{"formula": "β-Zr2N2S", "case": "neutral Zr-site vacancy, 40-atom cell", "xc": "DFT (PBEsol)", "maximum local spin moment [μ_B]": 0.366}
{"formula": "rhombohedral Cr1 Si1 Te3", "sg": "R-3", "case": "two-dimensional crystal, 2 layers", "xc": "HSE06 hybrid DFT", "maximum local spin moment [μ_B]": 3.391}
{"formula": "rhombohedral Al1 Ga1 In2 O6", "sg": "R3", "case": "substitutional Pb impurity at the In site (site 2 of 2), 1 in 8", "xc": "PBE+D3", "maximum local spin moment [μ_B]": 0.342}
{"formula": "rhombohedral ordered KCl0.75Br0.25", "sg": "R-3m", "case": "substitutional S impurity at the Br site, 1 in 4", "xc": "DFT (PBEsol)", "remark": "doubtful", "maximum local spin moment [μ_B]": 0.753}